{"formula": "AgAlSe₂", "sg": "P3m1", "xc": "r2SCAN", "CBM effective mass [m₀]": 0.13}
{"formula": "Sn₃Bi", "sg": "I-42d", "xc": "PBEsol", "B0 [GPa]": 55}
{"formula": "ScRh₂CoB", "sg": "P4/mmm", "xc": "PBEsol", "theoretical energy band gap [eV]": 0.00}
{"formula": "Ba2CoCuN", "sg": "P4/mmm", "xc": "r2SCAN+rVV10", "enthalpy of formation [eV per atom]": -0.26}
{"formula": "CoPd₂", "sg": "I4/mmm", "xc": "LDA", "DOS within ~0.2 eV of EF [states/eV per atom]": 1.012, "mean Fermi speed [10⁵ m/s]": 3.669, "spin polarization near EF [%]": -66.86, "largest local magnetic moment (spin contribution) [Bohr magnetons]": 2.069}
{"formula": "Co2PdNi3", "sg": "P2/m", "xc": "EAM (force field)", "remark": "without LO-TO splitting", "maximum zone-center phonon frequency (no LO-TO splitting) [cm^-1]": 297}
{"formula": "CoPdAs", "sg": "P4/nmm", "xc": "r2SCAN", "atomic volume [Å³/atom]": 13.7}
{"formula": "Cs2InCrI6", "sg": "Fm-3m", "xc": "HSE06", "remark": "not the ground state", "atomic volume [Å³/atom]": 44.2}